Calculated properties

When NaNO2 [Imm2] is calculated with G0W0@r2SCAN, the offset of the smallest direct gap above the band gap in G0W0 starting from r2SCAN is 0.19 eV.